Q: What does r2SCAN give for Ag₂Zn₃ (C2/m, no. 12)?
A: The elastic stiffness C44 is 57.4 GPa, the elastic stiffness C55 is 47.1 GPa, the elastic stiffness C66 is 64.4 GPa, the elastic stiffness C15 is 26.1 GPa, the elastic stiffness C25 is 5.1 GPa and the elastic stiffness C35 is -30.7 GPa.

Task: estimate the r2SCAN result for LuPdGa2 (Cmcm).
Answer: elastic stiffness C11 195 GPa, elastic stiffness C12 70.2 GPa, elastic stiffness C13 101 GPa, elastic stiffness C22 202 GPa, elastic stiffness C23 66.9 GPa and elastic stiffness C33 155 GPa